First-principles data

## Mo3NbTe8 (No. 6)
optB88-vdW results
density of electronic states g(E) within roughly 0.4 eV on either side of the Fermi level: 0.348 states/eV per atom

## FeNiB2 (P2/c)
PBEsol results
density of electronic states g(E) within roughly 0.4 eV on either side of the Fermi level: 0.528 states/eV per atom
spin polarization P close to the Fermi level: -19.93 %
maximum atom-resolved spin moment: 0.316 Bohr magnetons
configurational energy (I-4m2 ordering taken as zero): -11.87 meV atom⁻¹

## niobium ditelluride (NbTe2) (No. 205)
PBE results
density of electronic states g(E) within roughly 0.4 eV on either side of the Fermi level: 1.273 states/eV per atom

## Ti8C5 (R-3m)
r2SCAN results
density of electronic states g(E) within roughly 0.4 eV on either side of the Fermi level: 0.463 states/eV per atom

## Si6C5Ge (No. 8)
r2SCAN results
density of electronic states g(E) within roughly 0.4 eV on either side of the Fermi level: 0.079 states/eV per atom

## Sn6Cu5Co (No. 164), uniaxial [1-100] strain of +2%, laterally clamped
PBEsol results
density of electronic states g(E) within roughly 0.4 eV on either side of the Fermi level: 0.449 states/eV per atom
strain energy Es: 3.557 meV atom⁻¹
uniaxial normal stress (compression negative): 2.797 GPa

## Ti2WNbO8 (No. 10), biaxially strained by +2% in the (010) plane
PBE results
density of electronic states g(E) within roughly 0.4 eV on either side of the Fermi level: 0.490 states/eV per atom
strain energy Es: 9.580 meV atom⁻¹
average in-plane stress (tensile positive): 7.204 GPa

## CrZr10Sb5 (No. 97), ε_[110] = +2%, uniaxial
PBE results
density of electronic states g(E) within roughly 0.4 eV on either side of the Fermi level: 0.840 states/eV per atom

## GaTi2SeS2 (No. 5)
PBEsol results
density of electronic states g(E) within roughly 0.4 eV on either side of the Fermi level: 0.625 states/eV per atom

## SnSi5C2Ge4 (Cm), +0.8% uniaxial strain along [100]
LDA results
density of electronic states g(E) within roughly 0.4 eV on either side of the Fermi level: 0.064 states/eV per atom
strain energy Es: 0.530 meV atom⁻¹
uniaxial normal stress (compression negative): 1.180 GPa

## Al8P7Sb (No. 160)
LDA results
density of electronic states g(E) within roughly 0.4 eV on either side of the Fermi level: 0.044 states/eV per atom

## Ni2H (No. 166), spin-unpolarized
PBE results
remark: doubtful
density of electronic states g(E) within roughly 0.4 eV on either side of the Fermi level: 1.058 states/eV per atom

## Ta2WMoS8 (Pmm2), -1% biaxial strain in the (010) plane
r2SCAN+D3(BJ) results
density of electronic states g(E) within roughly 0.4 eV on either side of the Fermi level: 0.382 states/eV per atom
strain energy Es: 3.618 meV atom⁻¹
average in-plane stress (tensile positive): -2.976 GPa

## ZrTaNbN3 (C2/m)
PBE results
remark: doubtful: the cells may differ in a second way, such as a distortion that only some of them made, so their differences needn't come from the stated change
density of electronic states g(E) within roughly 0.4 eV on either side of the Fermi level: 0.359 states/eV per atom
configurational energy (Imm2 ordering taken as zero): -5.808 meV atom⁻¹

## W6Ir5Pt (Pmm2), at 5 GPa
PW91 results
density of electronic states g(E) within roughly 0.4 eV on either side of the Fermi level: 0.585 states/eV per atom

## Nb3HfSe8 (No. 115), at 1 GPa
r2SCAN results
remark: doubtful
density of electronic states g(E) within roughly 0.4 eV on either side of the Fermi level: 0.829 states/eV per atom

## TiHf5N6 (No. 123), uniaxial [100] strain of +2%, laterally clamped
r2SCAN results
density of electronic states g(E) within roughly 0.4 eV on either side of the Fermi level: 0.333 states/eV per atom

## Zr5HfCN5 (P3m1), +3% uniaxial strain along [1-100], other dimensions held
AM05 results
density of electronic states g(E) within roughly 0.4 eV on either side of the Fermi level: 0.298 states/eV per atom

## Mo2Ti2SeTe7 (No. 156)
LDA results
density of electronic states g(E) within roughly 0.4 eV on either side of the Fermi level: 0.476 states/eV per atom

## Rh5B4 (No. 194), at 6 GPa
AM05 results
density of electronic states g(E) within roughly 0.4 eV on either side of the Fermi level: 0.320 states/eV per atom

## VNbTiN3 (No. 156)
MS2 results
density of electronic states g(E) within roughly 0.4 eV on either side of the Fermi level: 0.447 states/eV per atom

## AlB2P3 (No. 36), at 16 GPa
r2SCAN results
density of electronic states g(E) within roughly 0.4 eV on either side of the Fermi level: 0.043 states/eV per atom

## Nb2ZrTi3N6 (No. 156), at 4 GPa
WC results
density of electronic states g(E) within roughly 0.4 eV on either side of the Fermi level: 0.421 states/eV per atom

## PtMnAs (No. 216), ferromagnetic
PBE results
density of electronic states g(E) within roughly 0.4 eV on either side of the Fermi level: 0.302 states/eV per atom
spin polarization P close to the Fermi level: 79.53 %
maximum atom-resolved spin moment: 3.705 Bohr magnetons